Computed values

TASK predicts that interstitial H near the interface of ZrO2/SiO2 on Si(001) (2.1 Å into the amorphous SiO2 from interface 2, the first interface of SiO2 with ZrO2, bonded to 1 O at charge +1, bonded to 1 Zr at charge -1) (remark: one site in one model; one charge is only metastable; the same calculation in HSE06 missed its lab check) has a transition level above valence band of Si (+1/-1) of -0.17 eV.